With r2SCAN+rVV10, we obtain for C$_{6}$H$_{5}$N$_{3}$OS (P2$_{1}$) a Bader volume averaged over C sites of 8.3 Å³, a Bader volume averaged over H sites of 5.7 Å³, a Bader volume averaged over O sites of 17.6 Å³, a Bader volume averaged over N sites of 14.6 Å³ and a Bader volume averaged over S sites of 20.6 Å³.
With DFT-r2SCAN, we obtain for TiIr (Cmcm) a Bader volume averaged over Ti sites of 9.0 Å³ and a Bader volume averaged over Ir sites of 20.8 Å³.
Calculations on RbV(HPO$_{3}$)$_{2}$ (Cmc2$_{1}$) with r2SCAN+U yield a Bader volume averaged over Rb sites of 25.6 Å³, a Bader volume averaged over V sites of 7.9 Å³, a Bader volume averaged over H sites of 8.9 Å³, a Bader volume averaged over P sites of 3.6 Å³ and a Bader volume averaged over O sites of 15.7 Å³.
Calculations on Ra$_{2}$NpO$_{2}$(PO$_{4}$)$_{2}$ (C2/m) with r2SCAN+U yield a Bader volume averaged over Ra sites of 28.8 Å³, a Bader volume averaged over Np sites of 14.7 Å³, a Bader volume averaged over P sites of 2.9 Å³ and a Bader volume averaged over O sites of 16.5 Å³.
Calculations on SnTaV$_{3}$O$_{12}$ (R3c) with DFT-r2SCAN yield a Bader volume averaged over Sn sites of 9.6 Å³, a Bader volume averaged over Ta sites of 9.1 Å³, a Bader volume averaged over V sites of 7.7 Å³ and a Bader volume averaged over O sites of 17.5 Å³.
With DFT-r2SCAN, we obtain for YSiF$_{7}$ (P2$_{1}$/c) a Bader volume averaged over Y sites of 11.7 Å³, a Bader volume averaged over Si sites of 2.3 Å³ and a Bader volume averaged over F sites of 13.3 Å³.
With DFT-r2SCAN, we obtain for AgCrZrS$_{4}$ (P2/m) a Bader volume averaged over Ag sites of 18.5 Å³, a Bader volume averaged over Cr sites of 9.8 Å³, a Bader volume averaged over Zr sites of 12.2 Å³ and a Bader volume averaged over S sites of 25.8 Å³.
With r2SCAN+U, we obtain for CsIn$_{2}$PuI$_{6}$ (P1) a Bader volume averaged over Cs sites of 42.4 Å³, a Bader volume averaged over In sites of 33.9 Å³, a Bader volume averaged over Pu sites of 23.5 Å³ and a Bader volume averaged over I sites of 55.6 Å³.
Calculations on CsDyMo2O8 (P2/c) with DFT-r2SCAN yield a Bader volume averaged over Cs sites of 36.6 Å³, a Bader volume averaged over Dy sites of 12.9 Å³, a Bader volume averaged over Mo sites of 10.0 Å³ and a Bader volume averaged over O sites of 15.5 Å³.
With DFT-r2SCAN, we obtain for Li2V2O3(PO4)2 (P21212) a Bader volume averaged over Li sites of 3.3 Å³, a Bader volume averaged over V sites of 7.2 Å³, a Bader volume averaged over P sites of 2.9 Å³ and a Bader volume averaged over O sites of 17.0 Å³.
Calculations on CaPtZn$_{11}$ (C2/m) with DFT-r2SCAN yield a Bader volume averaged over Ca sites of 13.6 Å³, a Bader volume averaged over Pt sites of 21.7 Å³ and a Bader volume averaged over Zn sites of 15.1 Å³.
With r2SCAN+rVV10, we obtain for C$_{18}$H$_{20}$Cd$_{2}$N$_{10}$O$_{12}$ (P$\bar{1}$) a Bader volume averaged over Cd sites of 15.3 Å³, a Bader volume averaged over C sites of 7.4 Å³, a Bader volume averaged over O sites of 17.1 Å³, a Bader volume averaged over N sites of 13.0 Å³ and a Bader volume averaged over H sites of 3.9 Å³.
Calculations on C$_{10}$H$_{10}$AuCl$_{5}$N$_{2}$ (Ibam) with r2SCAN+rVV10 yield a Bader volume averaged over N sites of 13.9 Å³, a Bader volume averaged over H sites of 4.8 Å³, a Bader volume averaged over Au sites of 20.7 Å³, a Bader volume averaged over C sites of 10.4 Å³ and a Bader volume averaged over Cl sites of 31.2 Å³.
With DFT-r2SCAN, we obtain for BaMgAl (C2/m) a Bader volume averaged over Ba sites of 34.5 Å³, a Bader volume averaged over Mg sites of 26.9 Å³ and a Bader volume averaged over Al sites of 40.7 Å³.
With DFT-r2SCAN, we obtain for Ca$_{2}$Ir$_{2}$Si$_{2}$B (C2/m) a Bader volume averaged over Ca sites of 13.2 Å³, a Bader volume averaged over Ir sites of 26.1 Å³, a Bader volume averaged over Si sites of 17.2 Å³ and a Bader volume averaged over B sites of 10.9 Å³.
Calculations on Sc2Pd9Cu (P4/mmm) with DFT-r2SCAN yield a Bader volume averaged over Sc sites of 9.8 Å³, a Bader volume averaged over Pd sites of 16.8 Å³ and a Bader volume averaged over Cu sites of 11.6 Å³.
Calculations on AlTaW$_{2}$O$_{8}$ (P2/c) with r2SCAN+U yield a Bader volume averaged over Al sites of 3.3 Å³, a Bader volume averaged over Ta sites of 8.9 Å³, a Bader volume averaged over W sites of 11.0 Å³ and a Bader volume averaged over O sites of 12.0 Å³.
With DFT-r2SCAN, we obtain for ZrTiCo (Imma) a Bader volume averaged over Zr sites of 16.1 Å³, a Bader volume averaged over Ti sites of 12.9 Å³ and a Bader volume averaged over Co sites of 19.4 Å³.
With DFT-r2SCAN, we obtain for Ta2Co3Ni3 (Pmmm) a Bader volume averaged over Ta sites of 12.3 Å³, a Bader volume averaged over Co sites of 11.7 Å³ and a Bader volume averaged over Ni sites of 11.7 Å³.
Calculations on K$_{2}$Li$_{2}$NpSe$_{4}$ (C2/m) with r2SCAN+rVV10 yield a Bader volume averaged over K sites of 22.1 Å³, a Bader volume averaged over Li sites of 3.6 Å³, a Bader volume averaged over Np sites of 20.4 Å³ and a Bader volume averaged over Se sites of 40.0 Å³.
Calculations on BaPd2Sn5 (Immm) with DFT-r2SCAN yield a Bader volume averaged over Ba sites of 29.5 Å³, a Bader volume averaged over Pd sites of 22.4 Å³ and a Bader volume averaged over Sn sites of 26.8 Å³.
Calculations on SrCu3Hf4O12 (Im-3) with r2SCAN+U yield a Bader volume averaged over Sr sites of 14.8 Å³, a Bader volume averaged over Cu sites of 10.4 Å³, a Bader volume averaged over Hf sites of 9.8 Å³ and a Bader volume averaged over O sites of 12.4 Å³.
Calculations on SrPtIn (Pnma) with DFT-r2SCAN yield a Bader volume averaged over Sr sites of 18.9 Å³, a Bader volume averaged over Pt sites of 31.4 Å³ and a Bader volume averaged over In sites of 23.2 Å³.
Calculations on Sc3Pt4Al4 (Immm) with DFT-r2SCAN yield a Bader volume averaged over Sc sites of 11.2 Å³, a Bader volume averaged over Pt sites of 32.6 Å³ and a Bader volume averaged over Al sites of 6.9 Å³.